DFT results

| compound | space group | system | method | remark | result |
|---|---|---|---|---|---|
| amorphous SiO2 surface model (OH coverage = 4.1 nm⁻²) | - | band of the Si-O stretch of OH bonded to Si (mixed with the bend of OH bonded to Si; motion of the slab's own bonds; one mode per cell) at the reacting site after the step O-H* + SiCl4 → O-SiCl3* + HCl, computational cell 1.5 nm² in area | r²SCAN+rVV10 | such values missed their lab check in r2SCAN+rVV10; one small patch, and a learned potential made the glass; the product may have lower forms | ν̃_harm 902 1/cm |
| β-Si3N4(0001) with surface densities of 6.0 nm⁻² for NH2 and 6.0 nm⁻² for NH | - | band of the antisymmetric Si-N stretch of NH bonded to two Si (one mode per cell) at the reacting site after the step N-H* + SiMe2(NMe2)2 → N-SiMe(NMe2)2* + CH4, computational cell 1.5 nm² in area | DFT-PBEsol | such values missed their lab check in r2SCAN+rVV10; the product may have lower forms | ν̃_harm 912 1/cm |
| diamond cubic silicon | - | pair made of substitutional C and substitutional In, charge -1, C3v symmetry, local vibrational mode: the 2nd highest of 2 | RPBE at r²SCAN's lattice | - | harmonic wavenumber for a supercell of 64 lattice sites with single-k-point sampling 533 1/cm |
| hydroxylated α-Al2O3(0001), with 15.3 bridging OH per nm² | - | band of the O-H stretch of weakly hydrogen-bonded OH bonded to two Al (mixed with the O-H stretch of hydrogen-bonded OH bonded to two Al; one mode per cell) at the reacting site before the step O-H* + O-MoF5* → (O)2MoF4* + HF (earlier: MoF6 binds at O-H and loses F as HF), 1.4 nm² cell | DFT-PBEsol | such values missed their lab check in r2SCAN+rVV10 | ν̃_harm 3678 1/cm |
| hydroxyl-terminated monoclinic HfO2(-111) with 2.3 terminal and 2.3 bridged OH per nm² | - | band of the skeletal bend at C bonded to Mo and O (mixed with the skeletal bend at Mo bonded to five C and O; skeletal bend at O bonded to C and Hf; the highest in wavenumber of 3 such; 2 modes per cell) at the reacting site after the step Mo(CO)6 → Mo(CO)5* + CO, computational cell 1.3 nm² in area | r²SCAN+rVV10 | such values missed their lab check in r2SCAN+rVV10; the product may have lower forms | harmonic vibrational frequency (intensity-weighted average) 548 1/cm; harmonic wavenumber ν̃ of the deuterated analogue (D instead of H) 548 1/cm |
| diamond-cubic germanium | Fd-3m, #227 | pair made of substitutional B and substitutional Sn, at the measured lattice, charge -1, C3v symmetry, local vibrational mode: the highest of 2, 2-fold degenerate | DFT-r2SCAN | - | ν_harm 552 1/cm; harmonic wavenumber for a supercell of 64 lattice sites with single-k-point sampling 567 1/cm; harmonic LVM frequency for ¹⁰B instead of ¹¹B at the defect B site 577 1/cm |